First-principles data

r2SCAN+rVV10//rev-vdW-DF2 predicts that H2(ads) → 2 H(ads) on the Ru(10-15) surface with a preadsorbed Me-amd coverage of 2.4 nm⁻² (1.69 nm² cell, Me-amd: N,N'-dimethylacetamidinate) (remark: the same calculation in rev-vdW-DF2 missed its lab check on clean surfaces' barriers; any barrier to entering the layer is left out) has a transition-state energy relative to the gas-phase reactant of -0.37 eV.